Calculated properties

We ran DFT-PBEsol on intermetallic Hf7NbIn4 in Cm, No. 8 (remark: doubtful: it relaxed to a cell whose proportions differ from the given one's by over 8%) and found that its K0 is 117 GPa.
When a (10-10)-oriented Zr6SiSb2 surface in P-62m, No. 189 (19.5 Å thick film) is calculated with DFT-HSE06 (remark: doubtful: it includes the strain energy of another functional's geometry), the surface energy γ is 1.60 J m-2.
We ran DFT-r2SCAN on a neutral Mg vacancy (site 2 of 2) in Mg3Pt12Bi in P4/mmm (32-atom cell) and found that its average DOS within approximately ±0.4 eV of the Fermi level is 0.686 states/eV per atom.
When a Sn atom occupying an As lattice site (SnAs) in Bi3AsS3 in P2_1/m, No. 11 (1 in every 4 substituted) is calculated with DFT-r2SCAN, the substitution energy is 1.46 eV.
When a (110)-oriented intermetallic UAu2Al2 surface in Cmme, No. 67 (4.3 Å thick film) is calculated with PBEsol+SOC (remark: not the ground state), the net magnetic moment μ is 0.53 Bohr magnetons per atom.
When a S atom occupying an O lattice site (SO) (site 1 of 3) in LaScGeO5 in C2/c, No. 15 (S doping level: 5%) is calculated with DFT-HSE06, the a-axis length is 6.848 angstrom, the lattice parameter b is 9.367 angstrom, the lattice parameter c is 7.674 angstrom, the mean distance between the dopant and its 3 nearest neighbours is 2.489 angstrom and the volumetric strain based on volume per atom is 4.687 %.
We ran DFT-PBEsol on the (001) surface of Hf2CoN2 (hafnium cobalt nitride) in I4/mmm, No. 139 (17.4 Å thick film) and found that its average nearest-neighbor distance ⟨dNN⟩ is 2.043 angstrom, its z_max − z_min of the slab's atomic positions is 15.53 angstrom and its shortest nearest-neighbor distance is 1.914 angstrom.
We ran DFT-HSE06 on a (100)-oriented dittmarite-type KH2NiPO5 surface (8.3 Å thick film) and found that its maximum atom-resolved spin moment is 1.762 μ_B.
We ran PET-MAD-S 1.6 (machine-learned potential) on a S atom occupying a Te lattice site (STe) (8-fold site) in Ni6GeTe2 in I4mm, No. 107 (1 in every 8 substituted) and found that its substitution energy is -0.22 eV.
When CrWN2 in R3m is calculated with DFT-r2SCAN (remark: not the ground state), the average DOS within approximately ±0.2 eV of the Fermi level is 0.432 states/eV per atom, the mean Fermi velocity ⟨vF⟩ is 3.653 10⁵ m/s, the spin polarization ratio near the Fermi energy is -13.62 % and the maximum atom-resolved spin moment is 2.601 μ_B.
We ran DFT-HSE06 on a neutral Ti-site vacancy (VTi) (11-fold site) in Ti5Ge3 (titanium germanide) in Fmmm, No. 69 (32-site supercell) and found that its average DOS within approximately ±0.4 eV of the Fermi level is 0.712 states/eV per atom.
We ran r²SCAN+D4 on P substituting for O (next to 6 Sr) in BaSr3O4 in Pm-3m (1 in 16) (remark: doubtful: differences from other cells or methods may come from unequal k-meshes, smearings or other settings) and found that its maximum atom-resolved spin moment is 0.554 μ_B.
When a (110)-oriented intermetallic MgSc2In surface in Pmmm, No. 47 (10.3 Å thick film) is calculated with DFT-r2SCAN, the surface energy γ is 1.16 J m-2.
We ran DFT-PBEsol on Nb10CuRh in C2/m and found that its transverse acoustic velocity vT in polycrystalline form is 2.573 km s⁻¹ and its Debye temperature from elastic wave velocities is 337.4 K.
We ran PET-OMat-S (machine-learned potential) on a (11-20)-oriented ordered LaNiAs0.5P0.5 surface in P-6m2, No. 187 (4.1 Å thick film) and found that its surface energy γ is 1.15 J m-2.
We ran DFT-PBEsol on the (111) surface of Y6In2C (yttrium indium carbide) in Fm-3m, No. 225 (5.6 Å thick film) and found that its E_vac − EF is 3.66 eV.
We ran DFT-HSE06 on Pd3Pt2Ag3 in Amm2 and found that its average DOS within approximately ±0.4 eV of the Fermi level is 0.532 states/eV per atom.
We ran TM on CaAu2GeS2Se2 in C2, No. 5 and found that its directionally averaged hole effective mass (harmonic mean) is 0.697 m0.
When zircon-type YAsO4 in I4_1/amd, No. 141 is calculated with DFT (LDA), the heat of formation is -2.60 eV/atom.
When a 2D sheet of CrGe2F6 in P-1, No. 2 (1-layer) is calculated with DFT-HSE06, the ionization potential (IP) is 5.45 eV.
We ran SCAN+rVV10 on CsTbS2 (cesium terbium sulfide) in R-3m, No. 166 and found that its maximum atom-resolved spin moment is 5.855 μ_B.
When a Ti atom occupying a Hf lattice site (TiHf) in intermetallic MgHf2Ni9 in P4/mmm, No. 123 (1 in every 8 substituted) is calculated with DFT-PBEsol, the average DOS within approximately ±0.4 eV of the Fermi level is 0.877 states/eV per atom, the spin polarization ratio near the Fermi energy is -19.72 %, the net μ_spin per cell is 4.165 μ_B and the maximum atom-resolved spin moment is 0.347 μ_B.
We ran HSE12s+SOC on a sheet of OsTlOCl4 and found that its average DOS within approximately ±0.4 eV of the Fermi level is 0.130 states/eV per atom.
When Zr7TiSi4 in Amm2 is calculated with PBEsol+DMFT, the largest screened d-shell local moment in the paramagnetic phase is 0.104 μ_B, the instantaneous d-shell moment (maximum over sites) is 1.625 μ_B and the quasiparticle mass enhancement is 1.034.